First-principles data

## TiW (space group Fd-3m)
r²SCAN results
ratio of the density of states at the Fermi level to its mean on the fuller side: 1.19
mean density of states on the fuller side: 1.16 per eV per atom